Calculated properties

| crystal | space group | functional | result |
|---|---|---|---|
| Ga$_{2}$BAs$_{2}$Sb | No. 44 | PET-OMat-S+D3(BJ) (machine-learned potential) | frequency of the lowest Γ-point optical mode (negative values denote imaginary frequencies) 70.05 cm^-1; average κ$_{L}$ at room temperature 28.26 W/m·K; average lattice thermal conductivity of the isotopically pure crystal at room temperature 28.95 W/m·K |
| FeNi$_{2}$Te$_{4}$ | No. 12 | DFT-HSE06 | frequency of the lowest Γ-point optical mode (negative values denote imaginary frequencies) 42.58 cm^-1 |